Calculated properties

[DFT-PBE] Ge2Al2S5, sheet: E_f = -0.61 eV/atom
[PBE+D3(BJ)] LaYTe6 (space group Amm2): E_f = -1.03 eV/atom
[DFT-PBE] tantalum ditelluride, freestanding sheet (remark: doubtful: it includes the strain energy of another functional's geometry): E_f = -0.29 eV/atom
[DFT-PBEsol] ZrVSe4 (space group P4/mmm, #123): E_f = -0.70 eV/atom
[MACE-MPA-0 (machine-learned potential)] SrAl2ZrO6 (space group P-3m1): E_f = -3.05 eV/atom
[DFT-PBE] Sc2InGaSe6 (space group P-6m2, #187) (remark: doubtful: it includes the strain energy of another functional's geometry): E_f = -0.91 eV/atom
[DFT-PBEsol] Ga4PSb2As (space group Pm, #6): E_f = -0.20 eV/atom
[DFT (LDA)] Ge5S3Se7 (space group P3m1, #156): E_f = -0.19 eV/atom
[PBE+D3(BJ)] TaMoSe4 (space group P-6m2): E_f = -0.73 eV/atom
[PET-MAD-S 1.6 (machine-learned potential)] Ga3InSb4 (space group P3m1, #156): E_f = -0.21 eV/atom
[optB88-vdW] Ge2SSe (space group R-3m, #166): E_f = -0.36 eV/atom
[DFT-r2SCAN] MgZnSi2O6 (space group R3, #146): E_f = -2.67 eV/atom
[DFT-PBE] kappa-phase Hf9Mo4Co: E_f = -0.17 eV/atom
[MACE-MPA-0 (machine-learned potential)] SnCSi2O8 (space group C2, #5): E_f = -2.04 eV/atom
[DFT (LDA)] CuZnAlP2 (space group Pmmm, #47): E_f = 0.09 eV/atom
[MACE-MPA-0 (machine-learned potential)] CdMnTe2 (space group Cm): E_f = -0.32 eV/atom
[PET-OMat-S (machine-learned potential)] Nb3Mo3CuAl (space group Pmm2): E_f = -0.02 eV/atom
[PET-MAD-S 1.6 (machine-learned potential)] HfZrSe4 (space group P-3m1, #164) (remark: doubtful: it includes the strain energy of another functional's geometry): E_f = -1.55 eV/atom
[MACE-MPA-0 (machine-learned potential)] rock-salt SnSe (space group Fm-3m): E_f = -0.44 eV/atom [lab value: SnSe (Pnma): formation enthalpy -88.6 kJ/mol, or -0.459 eV/atom]
[PET-OMat-S (machine-learned potential)] Au2Ga2SSe3 (space group P3m1, #156) (remark: doubtful: it includes the strain energy of another functional's geometry): E_f = -0.14 eV/atom
[DFT-PBEsol] ZnTiBr6 (space group R-3, #148): E_f = -1.12 eV/atom
[LDA+SOC] WMoGeSi3 (space group P4mm, #99) (remark: doubtful: it includes the strain energy of another functional's geometry): E_f = -0.38 eV/atom
[DFT-PBEsol] Cd5S3Se2 (space group I-4m2, #119): E_f = -0.59 eV/atom
[DFT-PBEsol] GaAl3N4 (space group Pmm2): E_f = -1.14 eV/atom
[DFT-PBEsol] NaMgBi (space group P4/nmm): E_f = -0.41 eV/atom
[DFT (LDA)] AlB2N2P (space group Amm2, #38) (remark: doubtful: it includes the strain energy of another functional's geometry): E_f = -0.59 eV/atom
[rev-vdW-DF2] Nb2SSe2Te (space group P3m1, #156): E_f = -0.83 eV/atom
[DFT-PBE] zinc indium selenide (space group Aem2, #39) (remark: doubtful: it includes the strain energy of another functional's geometry): E_f = -0.58 eV/atom
[PET-OMAD-S (machine-learned potential)] Ta2SiGe (space group Pmm2, #25): E_f = -0.27 eV/atom
[PET-OMat-S (machine-learned potential)] Fe2CoNi (space group Cmcm, #63): E_f = 0.00 eV/atom
[DFT-r2SCAN] CaSb2TiS6 (space group R3, #146) (remark: doubtful: it includes the strain energy of another functional's geometry): E_f = -1.02 eV/atom
[DFT-PBE] PbZnTe2 (space group R-3m, #166): E_f = -0.35 eV/atom